Simulation summary

| Crystal | Case | Functional | Remark | Reaction threshold energy from thermochemistry at 0 K [eV] |
|---|---|---|---|---|
| SiH3⁻ + OAc channel of dissociative attachment to SiH3(OAc) in the gas phase | - | r2SCAN-D4//ωB97X-D3(BJ) | not checked against measurements | 3.09 |
| the gas-phase ion-pair formation e⁻ + Rh(acac)(C2H4) → Rh(acac)⁻ + C2H4⁺ + e⁻ | acac: acetylacetonato | ωB97M-V//ωB97X-D3(BJ) | not checked against measurements; a ground state's spin is unsure; spin-contaminated | 11.44 |